Compound, Space group, Method, Electron effective mass [electron masses]
tetragonal MgLaScO4, I4mm, AM05, 0.63